When RbGe3As3 (space group Pnma) is calculated with AMSET (on r2SCAN's bands), the electron mobility μn in the solar cell is 107.0 cm²/Vs and the hole mobility in the cell is 29.4 cm²/Vs.
When PbTiO3 (space group R-3) is calculated with AMSET (on r2SCAN's bands), the electron mobility μn in the solar cell is 27.1 cm²/Vs and the hole mobility in the cell is 87.9 cm²/Vs.
When InAlTeS2 (space group Cmc2_1) is calculated with AMSET (on r2SCAN's bands), the electron mobility μn in the solar cell is 57.5 cm²/Vs and the hole mobility in the cell is 26.3 cm²/Vs.
When Er3GaS6 (space group Cmc21) (light: 450, lifetime: 1, gap: G0W0, bands: semilocal) is calculated with AMSET (on r2SCAN's bands), the electron mobility μn in the solar cell is 18.6 cm²/Vs and the hole mobility in the cell is 30.9 cm²/Vs.